First-principles data

compound; space group; method; theoretical electronic band gap [eV]
disodium phosphite (Na2HPO3); P2_1/c, no. 14; HSE; 7.60
Na2CdPtO4; P2/m; HSE; 2.23